Computed values

Al$_{2}$Hf$_{3}$N$_{5}$ (P3m1) by r2SCAN -> density ρ 9.54 g/cm3, formation energy ΔE$_{cp}$ relative to the most competing phases 242 meV/atom, atomisation energy per atom 6.58 eV per atom, total DOS at the Fermi energy 0.07 per eV per atom
SrCaAu$_{2}$As$_{2}$ (P$\bar{3}$m1) by r2SCAN+rVV10 -> density ρ 8.04 g/cm3, formation energy ΔE$_{cp}$ relative to the most competing phases -2 meV/atom, atomisation energy per atom 4.00 eV per atom, total DOS at the Fermi energy 0.03 per eV per atom